r2SCAN run on Pd4Pt3Cu2 in C2/m finished: shear modulus of elasticity = 62.7 GPa, E-modulus = 171 GPa, ν = 0.36, crystal density = 14.7 g cm⁻³, bulk modulus under hydrostatic loading = 209 GPa, universal anisotropy factor A_U = 1.0
r2SCAN run on Cs3(B12H12)I in #166 finished: shear modulus of elasticity = 7.9 GPa, E-modulus = 19.8 GPa, ν = 0.24, crystal density = 2.78 g cm⁻³, bulk modulus under hydrostatic loading = 12.8 GPa, universal anisotropy factor A_U = 0.50
r2SCAN run on Y3TiFe8 intermetallic in #160 finished: shear modulus of elasticity = 56.8 GPa, E-modulus = 146 GPa, ν = 0.28, crystal density = 6.66 g cm⁻³, bulk modulus under hydrostatic loading = 112 GPa, universal anisotropy factor A_U = 0.10
r2SCAN run on Y2V2Ge2C in #139 finished: shear modulus of elasticity = 80.5 GPa, E-modulus = 194 GPa, ν = 0.20, crystal density = 5.90 g cm⁻³, bulk modulus under hydrostatic loading = 108 GPa, universal anisotropy factor A_U = 0.29